Calculated properties

Crystal	Functional	Remark	Transition-state energy ETS for crossing the membrane, relative to the free gas [eV]	Penetration barrier relative to the physisorption minimum [eV]
one Ar atom on free-standing monolayer h-BN with a four-atom hole (one N and its three neighbours) whose 6 rim atoms are replaced by O	RPBE-D3(0) on r²SCAN+rVV10 geometries	r2SCAN+rVV10 missed its lab check on the few such cases measured; partly strain, at r2SCAN+rVV10's lattice constant	1.63	1.72